Crystal, Space group, System, Functional, Remark, Result
hexagonal Hf2SiN, P63/mmc, -, SevenNet-0 (machine-learned potential), -, wavenumber of the lowest-lying optical phonon at the Brillouin zone centre (negative if imaginary) 52.59 1/cm
monoclinic ordered GeS0.5Se1.5, Cm, -3.6% biaxial (001) strain at constant perpendicular cell length, HSE06+D3(BJ), -, wavenumber of the lowest-lying optical phonon at the Brillouin zone centre (negative if imaginary) 75.34 1/cm
GaAl2P2Sb, I-4m2, at 1 GPa, r2SCAN, -, wavenumber of the lowest-lying optical phonon at the Brillouin zone centre (negative if imaginary) 87.00 1/cm; mean phonon thermal conductivity κph at a temperature of 300 K 30.80 W/(m·K); in-plane (⊥ c) lattice thermal conductivity at room temperature 35.57 W/(m·K); isotropic average of the lattice thermal conductivity tensor at room temperature in the absence of isotopic disorder 31.80 W/(m·K)
orthorhombic bromine chloride, Cmcm, -1% isotropic strain within the (100) plane, rVV10, doubtful: it relaxed to a cell whose proportions differ from the given one's by over 8%, wavenumber of the lowest-lying optical phonon at the Brillouin zone centre (negative if imaginary) 46.70 1/cm
trigonal NbTa2SiC4, P3m1, -, PBEsol, -, wavenumber of the lowest-lying optical phonon at the Brillouin zone centre (negative if imaginary) 69.34 1/cm
Mg3Cu2, P-3m1, -, PBEsol, -, wavenumber of the lowest-lying optical phonon at the Brillouin zone centre (negative if imaginary) 116.6 1/cm; ab-plane electron-phonon resistivity at room temperature 6.923 μΩ-cm; c-axis ρe-ph at room temperature 6.821 μΩ-cm; electron-phonon coupling parameter 0.329; electronic mean free path at room temperature 13.26 nm
monoclinic Co3Fe2Mn, P2/m, -, MEAM (force field), -, wavenumber of the lowest-lying optical phonon at the Brillouin zone centre (negative if imaginary) 101.8 1/cm
AuZn5, P-62m, at 2.5 GPa, PBEsol, -, wavenumber of the lowest-lying optical phonon at the Brillouin zone centre (negative if imaginary) 92.55 1/cm
monoclinic Y2C3N6, C2/m, -, PBEsol, -, wavenumber of the lowest-lying optical phonon at the Brillouin zone centre (negative if imaginary) 108.9 1/cm; average electronic part of the relative permittivity 4.645; mean phonon thermal conductivity κph at a temperature of 300 K 9.291 W/(m·K); isotropic average of the lattice thermal conductivity tensor at room temperature in the absence of isotopic disorder 9.294 W/(m·K); long-wavelength index of refraction (isotropic average) 2.155
InGa3Te3Se, P3m1, -1.5% biaxial strain in the (0001) plane, PET-OMat-S+D3(BJ) (machine-learned potential), -, wavenumber of the lowest-lying optical phonon at the Brillouin zone centre (negative if imaginary) 19.49 1/cm
orthorhombic VNO2F6, Cmmm, at 4 GPa, optPBE-vdW, -, wavenumber of the lowest-lying optical phonon at the Brillouin zone centre (negative if imaginary) -31.76 1/cm
YAgP, P-6m2, -, HISS, -, wavenumber of the lowest-lying optical phonon at the Brillouin zone centre (negative if imaginary) 72.47 1/cm